Computed values

| compound | space group | theory | result |
|---|---|---|---|
| stannite Ag₂CdSnSe₄ | - | MS1 | volume 28.1 Å³ per atom |
| CaPtBN | P4/nmm | r²SCAN | formation energy -1.15 eV per atom |